[HISS] defect complex of an oxygen vacancy and an added selenium atom near the a-Al2O3/a-InGaZnO4 heterointerface, 0.6 Å from interface 1 on the amorphous Al2O3 side (remark: one site in one model; a metastable level in HSE06; includes a wider rearrangement of the stack; the same calculation in HSE06 missed its lab check): transition level above valence band of amorphous InGaZnO4 (+3/+2) = 1.48 eV, transition level above valence band of amorphous InGaZnO4 (+2/+1) = 3.32 eV, transition level above valence band of amorphous InGaZnO4 (+1/0) = 2.32 eV
[HISS] missing O atom with N added, near the boundary of amorphous SiO2 on amorphous InGaZnO4 (model 2), 1.2 Å from interface 1 on the amorphous InGaZnO4 side (remark: one site in one model; a metastable level in HSE06; the same calculation in HSE06 missed its lab check): transition level above valence band of amorphous InGaZnO4 (+2/+1) = 1.46 eV